Crystal; Case; Theory; Remark; Dissociation energy at 0 K [eV]
the gas-phase dissociation WCl2(OH) → WCl(OH) + Cl; -; CCSD(T)//ωB97X-D3(BJ); "not checked against measurements; a ground state's spin is unsure"; 4.19
gas-phase dissociation NEtMe → NEt + CH3; parent molecule: ethylmethylaminyl radical; r2SCAN-D4//ωB97X-D3(BJ); not checked against measurements; 2.93
reaction Ca(O2CH)2(g) → Ca(O2CH)(g) + O2CH(g); -; ωB97M-V//ωB97X-D3(BJ); not checked against measurements; 5.88
gas-phase dissociation Ir(iPr-amd)(CO) → Ir(iPr-amd) + CO; iPr-amd: N,N'-diisopropylacetamidinato; PBE0-D3(BJ)//ωB97X-D3(BJ); not checked against measurements; 3.39
the gas-phase dissociation SrF → Sr + F; -; r2SCAN-D4//ωB97X-D3(BJ); not checked against measurements; 5.87
the gas-phase dissociation PtH2 → PtH + H; -; CCSD(T)//ωB97X-D3(BJ); "not checked against measurements; includes a large, rough spin-orbit shift"; 3.13
the gas-phase dissociation PH2Ph → PHPh + H; -; ωB97M-V//ωB97X-D3(BJ); not checked against measurements; 3.26
the gas-phase dissociation ScF → Sc + F; -; ωB97M-V//ωB97X-D3(BJ); "not checked against measurements; spin-contaminated"; 6.10